Calculated properties

NaAuS in Cmcm by HSE06 with spin-orbit coupling → theoretical bandgap 2.85 eV
Tl2SnTe2 in R-3m by r2SCAN+rVV10 → density 7.79 g cm⁻³, E_coh 2.94 eV per atom
NaBa4B3N6 in Im-3m by PBE → magnetic moment 0.00 μ_B/atom
La2NiFeO6 in R-3 by r²SCAN → magnetic moment 0.10 μ_B/atom